Calculated properties

Formula; System; Functional; ∠(forming bond, bond to LG) [deg]
first transition state in the wet etching of ZrO2 by F⁻(aq), modeled as Zr-O bond breaking in the Zr(OH)3-OZr(OH)3 cluster; "3 further explicit waters, etchant at 1 mol/L, a path on which the metal first binds the new group; at this point: Zr-F forms"; B3LYP-D4/C-PCM; 89